Computed values

Crystal, System, Method, Remark, Result
amorphous SiO2 with 4.1 OH per nm², "reaction O-H* + GaMe3 → O-GaMe2* + CH4 (GaMe3 = trimethylgallium), 1.45 nm² cell", r2SCAN+rVV10, one patch of a glass that a learned potential made; the slab has a lower form, Bader charge on the reacting H atom in the transition state 0.48 e; Bader charge on the reacting Ga atom in the transition state 1.42 e; Bader charge on the reacting C atom in the transition state -0.49 e
bare amorphous HfO2, "etch step *OH + *OH → *O + H2O(g) (H2O forming from OH and a neighbouring OH; once the site has reacted with 2 HF), 1.19 nm² cell", r2SCAN+rVV10, one patch of a glass that a learned potential made, Bader charge on the reacting H atom in the transition state 0.65 e
TiN(111) with a full monolayer of O at the next-layer N lattice sites and 1/3 ML H bonded to O, "reaction O-H* + Mo(cht)(CO)3 → O-Mo(CO)3(cht·H)* (Mo(cht)(CO)3 = tricarbonyl(cycloheptatriene)molybdenum), 0.93 nm² cell", r2SCAN+rVV10, crowded by its periodic images, Bader charge on the reacting H atom in the transition state 0.46 e; Bader charge on the reacting Mo atom in the transition state 1.38 e; Bader charge on the reacting C atom in the transition state -0.22 e
H-covered 4H-SiC(11-20), "reaction SiH3(g) + H* → SiH4(g) (abstraction by a radical) at a surface Si atom, 1.07 nm² cell", r2SCAN+rVV10, -, Bader charge on the reacting H atom in the transition state -0.52 e
"amorphous MoO₃ with an OH density of 4.1 nm⁻², as a model of native Mo oxide", "reaction C3H9OSi* + H2O → C3H10OSi + OH* at a full inhibitor layer of (dimethylamino)trimethylsilane (bound by SiMe3(NMe2) + H* → SiC3H9* + C2H7N; 2.7 per nm²), 1.46 nm² cell", r2SCAN+rVV10, one patch of a glass that a learned potential made, Bader charge on the reacting H atom in the transition state 0.63 e
"amorphous WO₃, OH coverage 4.1 nm⁻² (native WOx model)", "reaction [C4H12NSi]H* + Ru(EtCp)2 → [C4H12NSi]Ru(EtCp)* + EtCpH (Ru(EtCp)2 = bis(ethylcyclopentadienyl)ruthenium) at a full inhibitor layer of bis(dimethylamino)dimethylsilane (bound by SiMe2(NMe2)2 + 2 H* → SiC4H13N* + C2H7N; 2.0 per nm²), less one molecule per cell,, 1.46 nm² cell", r2SCAN+rVV10, one patch of a glass that a learned potential made, Bader charge on the reacting H atom in the transition state 0.34 e; Bader charge on the reacting N atom in the transition state -1.38 e; Bader charge on the reacting Ru atom in the transition state 0.79 e; Bader charge on the reacting C atom in the transition state -0.19 e
hydroxylated α-Al₂O₃(0001) surface (15.3 bridging OH nm⁻²), "reaction O-H* + Hf(NEtMe)4 → O-Hf(NEtMe)3* + HNEtMe (first ligand exchange), 1.37 nm² cell", r2SCAN+rVV10, -, Bader charge on the reacting H atom in the transition state 0.55 e; Bader charge on the reacting Hf atom in the transition state 2.50 e; Bader charge on the reacting N atom in the transition state -1.19 e